- a 4-atom Sn cluster on bare NiAl(110), lowest flat-lying form: r2SCAN+rVV10 closest Sn···Sn contact within the cluster 3.15 Å, shortest distance to a surface Ni atom 2.62 Å, Σq_Bader over the cluster atoms 0.27 e, total Hirshfeld spin moment of the cluster 0.0 Bohr magnetons, adhesion energy of the cluster to the support, without cluster relaxation energy (positive = attractive) 9.95 eV